At the DFT-r2SCAN level, SrLa₄Ti₄O₁₅(112̄0) surface in P3̄c1, #165 shows a surface energy of 1.16 J/m2.